{"formula": "Sn4S5Se2Te", "sg": "P3m1", "case": "[11-20] axis strained uniaxially by -2.25%", "xc": "r2SCAN+D3(BJ)", "lattice parameter a [Å]": 3.749, "unit-cell edge length c [Å]": 24.65, "ρ [g/cm³]": 5.173, "nearest-neighbor distance averaged over all atoms [Å]": 2.618, "shortest Sn–neighbor distance in the first coordination shell [Å]": 2.574, "longest Sn bond length in the first coordination shell [Å]": 2.890}
{"formula": "hafnium zirconium nitride Hf3Zr2N5", "sg": "C2/m", "xc": "r2SCAN", "ρ [g/cm³]": 11.16, "nearest-neighbor distance averaged over all atoms [Å]": 2.242, "lattice parameter a [Å]": 10.71, "cell parameter along the b axis [Å]": 3.201, "unit-cell edge length c [Å]": 7.867, "conventional-cell β [degrees]": 119.6}
{"formula": "elemental chlorine", "sg": "Cmce", "xc": "r2SCAN+D3(BJ)", "computed minimum direct band gap [eV]": 2.719}
{"formula": "Cu2AlIn5P4S4", "sg": "I-42m", "xc": "HSE06", "V/N [Å^3/atom]": 23}